Calculated properties

We ran r²SCAN+rVV10 on a Cl atom (in C3H7ClSi; bonded to Si, and to Co of the surface) of reacted Si(nPr)Cl3 (split into C3H7ClSi (on Co) and 2 × Cl (on Co)) on pristine Co(0001) (adsorbed at a surface density of 1.19 × 10¹⁴ per cm²) (remark: other products may be lower) and found that its d(Cl–Si) is 2.18 Å, its r(Cl_ads–Co_surf) is 2.62 Å and its height h above the top non-H atom of the adsorbate-free slab is 2.7 Å. We ran r²SCAN+rVV10 on a surface Cl atom (bonded to Si; 0.4 Å below the surface's top heavy atom; one of 4 alike) of (101) facet of SiO2 in the α-cristobalite phase capped with 4.9 Cl per nm² and found that its d(Cl–Si) is 2.02 Å.